Simulation summary

Q: What does GGA-PBEsol give for nickel trialuminide (Pnma) (cementite-type, c < a < b, (010) plane sheared toward [100], other stresses relaxed) (remark: the same calculation in r2SCAN missed its lab check)?
A: The ideal shear strength (first peak of the true stress) is 10.8 GPa.

Task: estimate the RPBE result for ruthenium monosilicide (Pm-3m) (fully relaxed (110)[1-10] shear deformation) (remark: the same calculation in r2SCAN missed its lab check; in r2SCAN an instability sets in before the peak).
Answer: ideal shear strength (first peak of the true stress) 18.7 GPa

Task: estimate the RPBE result for GaP (F-43m) (in shear on (111) along [11-2], other stresses relaxed) (remark: the same calculation in r2SCAN missed its lab check; another distortion may set in much earlier).
Answer: ideal shear strength (first peak of the true stress) 7.10 GPa

Task: estimate the RPBE result for iridium monosilicide (Pnma) (MnP-type phase, lattice parameters b < a < c, shear deformation in the (100)[010] system with relaxation of the other stresses) (remark: the same calculation in r2SCAN missed its lab check).
Answer: ideal shear strength (first peak of the true stress) 8.07 GPa

Q: What does RPBE give for BAs (F-43m) (in shear on (110) along [1-10], other stresses relaxed) (remark: the same calculation in r2SCAN missed its lab check; another distortion may set in much earlier)?
A: The ideal shear strength (first peak of the true stress) is 22.1 GPa.

Q: What does RPBE give for copper(I) iodide (F-43m) (fully relaxed (111)[-1-12] shear deformation) (remark: the same calculation in r2SCAN missed its lab check)?
A: The ideal shear strength (first peak of the true stress) is 2.64 GPa.

Q: What does GGA-PBEsol give for hafnium oxide (Pca2_1) (polar orthorhombic cell, lattice parameters b < c < a, shear along [001] on (110), other stresses fully relaxed) (remark: the same calculation in r2SCAN missed its lab check; the functionals may not fail in the same way)?
A: The ideal shear strength (first peak of the true stress) is 7.54 GPa.

Q: What does r²SCAN give for titanium disilicide (Cmcm) (C49 phase (a < c < b setting), shear on the (001) plane in the [100] direction, remaining stress components relaxed to zero) (remark: this method missed its lab check; in r2SCAN an instability sets in before the peak)?
A: The ideal shear strength (first peak of the true stress) is 18.4 GPa and the ratio of the ideal strength to the shear modulus is 0.130.

Task: estimate the GGA-PBEsol result for W (Pm-3n) (A15 structure, in shear on (001) along [110], other stresses relaxed) (remark: the same calculation in r2SCAN missed its lab check; in r2SCAN an instability sets in before the peak).
Answer: ideal shear strength (first peak of the true stress) 23.2 GPa

Task: estimate the r²SCAN result for Rh2Si (Pnma) (Co2Si-type phase, lattice parameters b < a < c, shear deformation in the (101)[010] system with relaxation of the other stresses) (remark: this method missed its lab check).
Answer: ideal shear strength (first peak of the true stress) 10.3 GPa and ratio of the ideal strength to the shear modulus 0.087

Q: What does r²SCAN give for cobalt monosilicide (P2_13) (B20 structure, shear on the (001) plane in the [010] direction, all other stress components relaxed to zero) (remark: this method missed its lab check)?
A: The ideal shear strength (first peak of the true stress) is 16.8 GPa and the ratio of the ideal strength to the shear modulus is 0.124.

Task: estimate the GGA-PBEsol result for aluminum arsenide (F-43m) (fully relaxed (001)[100] shear deformation) (remark: the same calculation in r2SCAN missed its lab check).
Answer: ideal shear strength (first peak of the true stress) 10.9 GPa